| Formula | Space group | System | Functional | Remark | Reciprocal of the direction-averaged inverse hole effective mass [m0] |
|---|---|---|---|---|---|
| ordered InSe0.5S0.5 | - | sheet | DFT-PBEsol | - | 3.775 |
| ordered Ga0.625Al0.375As | #160 | - | DFT-PBEsol | - | 0.133 |
| CdClI | P21/m | +3.6% uniaxial strain along [001], other dimensions held | GLLB-SC | doubtful | 0.785 |
| CFI3 | #62 | - | HSE06+D3(BJ) | doubtful | 1.151 |
| ordered Al0.625Ga0.375N | #21 | uniaxial [100] strain of -0.75% | DFT-r2SCAN | doubtful | 0.579 |
| NaO12SbV4 | #2 | - | vdW-DF-cx | doubtful | 4.342 |
| Be4CdS5 | P3m1 | - | DFT-PBEsol | - | 0.730 |
| In7AsSb6 | I-4m2 | - | DFT-HSE06 | doubtful: the gap is so narrow that the bands may be inverted | 0.039 |
| magnesium indate | #64 | - | AM05 | - | 0.507 |
| krypton | #225 | at p = 1.5 GPa | TASK | doubtful | 1.922 |
| CdF4H2 | #12 | at p = 2.5 GPa | TASK | - | 3.054 |
| Be3Se3Te4Zn4 | #160 | - | DFT-r2SCAN | - | 0.347 |